DFT results

Compound & Case & Method & Remark & Transition level above valence band of monolayer MoS2 (+1/-1) [eV] \\
\hline
an O dangling bond (backed by two Al) near the interface of amorphous Al2O3 on monolayer MoS2 & 1.3 Å into the amorphous Al2O3 from interface 1 & HISS & one site in one model; the defect moves or rebonds away from this site; includes a wider rearrangement of the stack; its depth differs with its charge; the same calculation in HSE06 missed its lab check & 0.72 \\